With RPBE//r2SCAN+rVV10, we obtain for the etch step (*NH)SiF(CH3)2 + HF(g) + NH3(g) → *NH2 + NH3(g) + SiF2(CH3)2(g) (HF breaking the last Si-N back bond, with NH3 as the proton's relay) on α-cristobalite SiO2(101) with 4.9 single silanols per nm² (1.63 nm² cell) (remark: not checked against measurements) a reaction energy (from the separated reactants to the separated products) of -0.94 eV, a reaction energy (from the separated reactants to the adsorbed products, before desorption) of -0.77 eV and a desorption energy of both gaseous products of -0.17 eV.
Calculations on La on Hf's site next to interstitial Li in monoclinic HfO2 (space group P21/c) (charge +2, spin 1, about C1 symmetry, nucleus: O with 1 Li at 2.03 Å, 2 Hf at 2.08 to 2.30 Å, 1 O at 2.22 Å and 1 La at 2.38 Å, with the most spin) with DD-PBE0 on HSE06 geometries yield an isotropic ¹⁷O hyperfine coupling a of -32.4 MHz, an axial ¹⁷O hyperfine coupling b (A∥ = a + 2b) of -41.8 MHz, a quadrupole coupling eQVzz/h of ¹⁷O of -8.71 MHz and a net spin on the atom (in its Voronoi cell) of 0.526 electrons.
With r2SCAN+rVV10, we obtain for an O dangling bond (backed by three Hf) with F in place of the O near the interface of amorphous HfO2 on monolayer MoS2 (2.0 Å into the amorphous HfO2 from interface 1) (remark: one site in one model; shallow levels aren't counted) a stable charge across the gap of monolayer MoS2 of 0.00 e.
With ωB97X-D3(BJ), we obtain for CoCl2 + SiF2 → Co(SiClF2)Cl (insertion, gas phase) (remark: a ground state's spin is unsure) a reaction entropy at 298 K and 1 bar of -141.5 J/(mol K) and a zero-point contribution to the reaction enthalpy of 6.9 kJ/mol.
With hybrid DFT (HSE06), we obtain for a nearest-neighbor Sc_Mg–B_Mg pair in MgO (in its lowest form at each charge) (remark: the supercell may bias an open shell's anisotropy; not checked against measurements) a lowest principal value of the elastic dipole (positive if it expands the crystal) (charge +1, Fermi level at the valence band top) of 3.0 eV, a middle principal value of the elastic dipole (positive if it expands the crystal) (charge +1, Fermi level at the valence band top) of 3.4 eV and a highest principal value of the elastic dipole (positive if it expands the crystal) (charge +1, Fermi level at the valence band top) of 11.6 eV.
Calculations on a surface O atom (bonded to H and 2 Zn; 0.2 Å above the adsorbate-free surface's top heavy atom) beside the adsorbed product of the step O-GaMe2* + H2O → O-GaMe(OH)* + CH4 (earlier: GaMe3 binds at O-H and loses Me as CH4) on hydroxylated wurtzite ZnO(0001), with 5.6 bridging OH per nm² (coverage 0.92 per nm²) with r2SCAN on r2SCAN+rVV10 geometries (remark: the slab has an unscreened polarization field; the product may have lower forms) yield a Bader charge of O (ground state) of -1.28 e and a Bader charge of O (with the core hole, counting its charge) of -0.80 e.
With r2SCAN+rVV10//rev-vdW-DF2, we obtain for surface decomposition of CH2C(O)CHCC* to CH2CCHCC* + O* on the Al termination of NiAl(100) (remark: not checked against measurements) a reaction energy (each species adsorbed separately) of -0.13 eV.
Calculations on a Ga atom (bonded to 4 O; 2.70 Å from the defect) at interstitial H (charge +1; as a hydroxyl; nearest metals Ga at 2.5 Å, Ga at 2.7 Å, Ga at 2.7 Å, In at 2.7 Å and Ga at 3.3 Å) in amorphous In-Ga mixed oxide with a molar In-to-Ga ratio of 1:2 with LAK on r2SCAN geometries (remark: such values missed their lab check; a learned potential made the glass) yield a quadrupole coupling C_Q of ⁷¹Ga of 13.7 MHz.